Calculated properties

- amorphous SiO2 with 4.1×10¹⁴ OH/cm², (1,3-cyclohexadiene)(p-cymene)ruthenium adsorbed on a full inhibitor layer of acetic acid (bound by AcOH + OH* → C2H3O2* + H2O; 3.4 per nm²), less one molecule per cell,, 1.45 nm² cell: optB88-vdW//r2SCAN+rVV10 (remark: not checked against measurements; one patch of a glass that a learned potential made; the slab has a lower form) molecular adsorption energy (negative if bound) -1.21 eV
- Cu (111), bare, tetrakis(dimethylamido)hafnium adsorbed on a full inhibitor layer of acetylacetone (enol) (bound by Hacac → C5H7O2* + ½ H2; 2.7 per nm²), less one molecule per cell,, 1.48 nm² cell: r2SCAN+rVV10 (remark: not checked against measurements; the inhibitors move aside, over an unknown barrier) molecular adsorption energy (negative if bound) -1.26 eV
- Ru (0001), bare, NH3 adsorbed on a full inhibitor layer of acetic acid (bound by AcOH → C2H3O2* + ½ H2; 7.6 per nm²), 1.57 nm² cell: rev-vdW-DF2//r2SCAN+rVV10 (remark: r2SCAN+rVV10 missed its lab check on layers' densities and losses; includes a rearrangement of the surface) molecular adsorption energy (negative if bound) -0.39 eV
- bare TiN(100) slab, MoOF4 adsorbed on a full inhibitor layer of bis(dimethylamino)dimethylsilane (bound by SiMe2(NMe2)2 → SiC4H12N* + C2H6N*; 1.1 per nm²), less one molecule per cell,, 1.78 nm² cell: r2SCAN+rVV10 (remark: not checked against measurements; its electronic state is in doubt) molecular adsorption energy (negative if bound) -5.46 eV